DFT results

In2SeS (R3m), free-standing 2D crystal, 1 ML
functional: HSE06@PBE
remark: doubtful
E_vac − E_VBM: 6.79 eV

MgZnO2 (P3m1), (11-20) surface, 4.9 Å film
functional: PBE
E_vac − E_VBM: 5.69 eV

beta-indium(II) selenide (P63/mmc), free-standing 2D crystal, 1 ML
functional: LDA
E_vac − E_VBM: 6.20 eV

zirconium(IV) oxide(1 0 0) (C2/m), 6.3-Å-thick slab
functional: PBEsol
E_vac − E_VBM: 7.56 eV

InGaSe2 (R3m), free-standing 2D crystal, 4-layer
functional: r²SCAN+SOC
remark: doubtful
E_vac − E_VBM: 5.05 eV

GaBN2 (P3m1), (11-20) surface, 4.3 Å film
functional: PBEsol
E_vac − E_VBM: 5.23 eV

rock-salt BaO (Fm-3m), (001) surface, 8.2 Å film
functional: WC
E_vac − E_VBM: 2.44 eV
measured: BaO (Fm-3m): ionisation energy 5 eV (photoemission threshold)

Pb5Se3Te2 (C2/m), (100) surface, 19.1 Å film
functional: vdW-DF
E_vac − E_VBM: 4.69 eV

diantimony tritelluride (R-3m), free-standing 2D crystal, 1 ML
functional: PBE+D4
E_vac − E_VBM: 4.90 eV

In3P2As(11-20) (P3m1), 8.3-Å-thick slab
functional: HSE06@PBE
E_vac − E_VBM: 5.48 eV

MgZn2O3(11-20) (P3m1), 9.8-Å-thick slab
functional: r²SCAN+D3(BJ)-ATM
E_vac − E_VBM: 5.77 eV

diamond-cubic germanium(1 1 0), H-terminated 18.3 Å slab
functional: PBE
E_vac − E_VBM: 4.28 eV

Cd3Zn2S5(0 1 0) (Cm), 4.0-Å-thick slab
functional: PBEsol
E_vac − E_VBM: 5.97 eV

β-trisilicon tetranitride(0001), 7.3-Å-thick slab
functional: LAK
E_vac − E_VBM: 6.02 eV

CdHgSSe(11-20) (R3m), 4.2-Å-thick slab
functional: PBEsol
E_vac − E_VBM: 5.62 eV

B3 aluminum monophosphide(1 1 0), 9.7-Å-thick slab
functional: PBE
E_vac − E_VBM: 5.71 eV